First-principles data

| crystal | space group | method | remark | ΔH_mix relative to WPd4 (I4/m) and WNi4 (I4/m) [meV atom⁻¹] |
|---|---|---|---|---|
| WNi2Pd2 | Cm | rVV10 | doubtful: it includes the strain energy of another functional's geometry | 53.42 |